Computed values

gas-phase reaction Mo(CH2CHCH2)Cp(CO)2 → Mo(CH2CHCH2)Cp(CO) + CO by ωB97M(2)//PBE0-D3(BJ) (remark: the same calculation in ωB97M-V missed its lab check; a ground state's spin is unsure) → ΔrH(298 K) 204.3 kJ mol⁻¹
wurtzite gallium(III) nitride, nitrogen-site phosphorus, charge 0, atom: P with 4 Ga at 2.20 to 2.21 Å, part of the defect by r2SCAN ΔSCF (remark: such values missed their lab check, which had only other elements) → P 2p core-level binding energy shift relative to substitutional P on the Ga site in charge state +2 -6.15 eV, initial-state component of the P 2p XPS chemical shift, referenced to phosphorus substituting for gallium in the +2 charge state -5.71 eV, final-state contribution to the P 2p core-level shift relative to P on the Ga site in charge state +2 -0.44 eV
initially clean (0001) facet of α-phase Al2O3 with HBr adsorbed to a surface density of 10.2 × 10¹⁴ molecules/cm², A = 1.37 nm² per surface cell by HSE06//r2SCAN+rVV10 (remark: a rebuilt layer, which a real surface needn't reach) → vacuum potential energy step change from the unmodified surface, relative to the deep-slab potential 2.79 eV
surface step CH3OH* + F* → CH3O* + HF* on an Mo(110) slab carrying 7.1 preadsorbed F atoms per nm², lateral cell area: 1.12 nm² by harmonic transition-state theory on r2SCAN+rVV10//rev-vdW-DF2 (remark: the same calculation in rev-vdW-DF2 missed its lab check on clean surfaces' barriers; the layer rearranges into a higher form than its reference, and a lower one may exist) → log10 of the site-normalized forward rate constant in s⁻¹ at unit coverages, 200 °C 8.9, log10 of the site-normalized forward rate constant in s⁻¹ at unit coverages, 300 °C 9.9, log10 of the site-normalized forward rate constant in s⁻¹ at unit coverages, 400 °C 10.7
gaseous VI2, name: vanadium diiodide by ωB97M-V//ωB97X-D3(BJ) (remark: not checked against measurements) → adiabatic IE 8.77 eV, adiabatic EA 2.10 eV
SiI3N(CH3)2* on Si-terminated t-WSi2(112) by optB88-vdW//rev-vdW-DF2 (remark: the same calculation in rev-vdW-DF2 missed its lab check on binding energies) → free energy of adsorption with harmonic vibrational contributions at 200 °C and 10 Pa 0.24 eV, free energy of adsorption with harmonic vibrational contributions at 300 °C and 10 Pa 0.55 eV, free energy of adsorption with harmonic vibrational contributions at 400 °C and 10 Pa 0.86 eV
an O vacancy with added 2 F near the interface of amorphous HfO2 on amorphous In2O3, 0.0 Å into the amorphous HfO2 from interface 1 by r²SCAN (remark: one site in one model; a lower structure may be missing; includes a wider rearrangement of the stack; not checked against measurements) → DFT reaction energy of passivation against F2 molecules, EF at mid-gap in amorphous In2O3 (negative values exothermic) -6.28 eV, E_pass for passivation with 2 HF molecules and H2 evolution, negative if exothermic, EF = midgap of amorphous In2O3 -0.65 eV
adsorbed W atom on an isolated WS2 monolayer (2H polytype) with both in-plane lattice constants expanded by 2% by r2SCAN+rVV10 → most stable charge state for EF at midgap 0.00 e
amorphous InGaZnO4 of low density (5.24 g/cm³), O atom (bonded to 1 In, 1 Ga and 1 Zn; 2.68 Å from the defect) at an O vacancy holding two H (charge +2; as one H on metal and a hydroxyl; the missing O was bonded to 2 Ga and 2 Zn; nearest metals Ga at 1.8 Å, Ga at 1.9 Å, Zn at 2.6 Å, Zn at 3.4 Å and Zn at 3.6 Å) by HSE06 on r2SCAN geometries (remark: such values missed their lab check; a learned potential made the glass; includes a lasting rearrangement of the glass) → C_Q (e²qQ/h) of ¹⁷O 5.79 MHz
aqueous conversion of [Ga(C3H6NO2)(H2O)4]²⁺ (octahedral, singlet, ligand bound by 1 amine N and 1 carboxyl O) to [Ga(C3H7NO2)(OH)(H2O)4]²⁺ (octahedral, singlet, ligand bound by 1 carboxyl O, protonated at amine N), balanced by liquid water; ligand, in any protonation state: L-alaninate by LC-ωPBE-D3(BJ)/SMD//B3LYP-D4 with no outer waters (remark: not checked against measurements) → change in standard Gibbs free energy at 25 °C 9.7 kJ mol⁻¹
ordered PbZr0.5Ti0.5O3 in R3m, tantalum interstitial by r2SCAN with HSE06 band edges (remark: a lower state may be missing; the guest may have taken a host atom's site; an unsure finite-size correction) → zero-phonon line for hole capture in charge state +4 2.44 eV, relaxation energy for hole capture in charge state +4 0.63 eV, mean phonon energy of the q → q + 1 hole-capture transition with q = +4 52 meV, Huang–Rhys factor S (lower bound, hole capture, q = +4) 12.1, classical hole capture barrier (q = +4) 1.30 eV, spectral width of the emission at room temperature (h⁺ capture, initial q = +4) 0.49 eV
clean Si(001)-2×1, strained by −3.0% in its plane, reaction Ge2H6(g) → GeH3* + GeH3* (dissociative adsorption; the two halves go to facing atoms of two dimer rows) at whichever two nearby dimer atoms give the lowest path (bare Si and bare Si), 2.22 nm² cell by r2SCAN+rVV10 (remark: not checked against measurements) → adsorption energy prior to reaction, negative for binding -0.70 eV, reaction energy at the most stable site found, from separated reactants to product -2.51 eV